First-principles data

trigonal MgZn<sub>7</sub>SSe<sub>7</sub> in P3m1 | EV93 | directional harmonic mean hole mass ⟨1/m<sub>h</sub>*⟩⁻¹: 0.465 m_0